Al1 As4 Ga1 Ge1 Mg1 (I-4) was studied in r2SCANh, where its energy of formation equals -0.46 eV per atom.

Ag3SnGe3SiP6 (Cm) was studied in r2SCAN+rVV10, where its energy of formation equals -0.10 eV per atom.

thallium bismuth antimonide (TlBiSb) (Imm2) was studied in r2SCAN+rVV10, where its energy of formation equals 0.03 eV per atom.

palladium copper silver hydride (Pd4Cu2AgH3) (I4mm) was studied in r2SCAN+rVV10, where its energy of formation equals -0.07 eV per atom.

Within r2SCAN+U, Cu3 Fe1 Hf1 La1 O12 Ti2 (P-1) is found to have an energy of formation of -2.51 eV per atom.

Within r²SCAN, lithium niobium nitride (Li2Nb3N4) (R-3m) is found to have an energy of formation of -1.05 eV per atom.

Within GGA-PBEsol, Li2HfPt2Ag (P4/mmm) is found to have an energy of formation of -0.66 eV per atom.

ordered Zr0.25Ti0.75 (Pmmn) was studied in r²SCAN, where its energy of formation equals 0.05 eV per atom.

Sc3SeS3 (Cm) was studied in r²SCAN, where its energy of formation equals -2.15 eV per atom.

titanium tantalum vanadium oxide (TiTaVO6) (Pc) was studied in r2SCAN+U, where its energy of formation equals -3.05 eV per atom.

Within r²SCAN, AlBS3 (C2/m) is found to have an energy of formation of -0.82 eV per atom.

palladium molybdenum oxide (PdMoO4) (Cmmm) was studied in r2SCAN+U, where its energy of formation equals -1.35 eV per atom.